formula & symmetry & system & method & remark & result & lab value \\
\hline
MgZn5O6 & Cm & +2.4% biaxial strain in the (001) plane, other dimensions held & PBE & - & mh* (harmonic average over directions) 0.552 m_e; mean in-plane normal stress in the tension-positive convention 6.369 GPa & - \\
GaAl6N7 & R3m & - & PBE+D3 & - & mh* (harmonic average over directions) 0.764 m_e & - \\
Be3MgS2Se2 & R3m & - & PBEsol & - & mh* (harmonic average over directions) 0.560 m_e & - \\
CdS & P6_3mc & - & PBE & - & mh* (harmonic average over directions) 0.307 m_e & CdS (wurtzite, zincblende): hole mass = 0.8 m_e (300 K) \\
ordered Mg0.8Zn0.2O & I4/m & - & PBEsol & doubtful & mh* (harmonic average over directions) 2.381 m_e & - \\
Ti4PdPt3Sn4 & P-43m & [110], [001] shear strain component = +2.25% & BLYP & - & mh* (harmonic average over directions) 0.819 m_e & - \\
Mg2PBr & P-6m2 & - & PBEsol & - & mh* (harmonic average over directions) 0.581 m_e; arithmetic mean of the Voigt and Reuss shear moduli 13.54 GPa; Young's modulus E in the Hill approximation 37.04 GPa; elastic constant C11 56.78 GPa; elastic constant C12 49.22 GPa & - \\
MgZnO2 & P3m1 & +1% biaxial strain in the (0001) plane, other dimensions held & PBE & - & mh* (harmonic average over directions) 0.836 m_e; elastic strain energy 2.105 meV per atom; mean in-plane normal stress in the tension-positive convention 2.787 GPa & - \\
Pb2P2S7 & C2 & +1% [001] uniaxial strain & PBE & doubtful: it relaxed to a cell whose proportions differ from the given one's by over 8% & mh* (harmonic average over directions) 1.045 m_e; elastic strain energy 0.250 meV per atom; σ (uniaxial, tension positive) 0.269 GPa & - \\
InNO4 & P3_221 & -3% [11-20] uniaxial strain & PBE & doubtful & mh* (harmonic average over directions) 6.914 m_e & - \\
SrAl2TiO6 & R32 & - & r²SCAN & - & mh* (harmonic average over directions) 1.339 m_e & - \\
TiMoN2F4 & Amm2 & - & AM05 & doubtful & mh* (harmonic average over directions) 0.613 m_e & - \\
AlPN2 & R3m & - & TPSS & - & mh* (harmonic average over directions) 0.422 m_e & - \\
ScInN2 & P4/mmm & - & r²SCAN & doubtful & mh* (harmonic average over directions) 0.534 m_e & - \\
BaSrZr2O6 & P4/mmm & - & PBEsol & doubtful & mh* (harmonic average over directions) 1.226 m_e & - \\
alpha-cristobalite SiO2 & P41212 & - & PBEsol & - & mh* (harmonic average over directions) 1.753 m_e & - \\
Al2Se3 & R-3c & - & PBE & - & mh* (harmonic average over directions) 0.508 m_e & - \\
33R-SiC & - & +1.6% [0001] uniaxial strain & PBEsol & - & mh* (harmonic average over directions) 0.704 m_e; elastic strain energy 4.308 meV per atom; σ (uniaxial, tension positive) 8.298 GPa & SiC (6H, P63mc): hole mass = 1 m_e (p-type, Hall measurements) \\
KLiTa2O6 & R3 & - & PBEsol & doubtful & mh* (harmonic average over directions) 1.907 m_e & - \\
InGaAl2N4 & P3m1 & - & PBEsol+D3 & - & mh* (harmonic average over directions) 0.653 m_e & - \\
NaLaTi2O6 & P4/mmm & - & PBE & doubtful & mh* (harmonic average over directions) 1.266 m_e & - \\
MgGeN2 & P3m1 & - & LDA (VWN) & doubtful: the gap is so narrow that the bands may be inverted & mh* (harmonic average over directions) 0.385 m_e & - \\
Tl2Y2S3O & Pm & +1% biaxial strain in the (001) plane & PBE & - & mh* (harmonic average over directions) 0.453 m_e; elastic strain energy 1.611 meV per atom; mean in-plane normal stress in the tension-positive convention 1.013 GPa & - \\
Sr2AlNbO6 & P4/mmm & (100) biaxial strain, ε = -3% & LDA & doubtful & mh* (harmonic average over directions) 1.211 m_e & - \\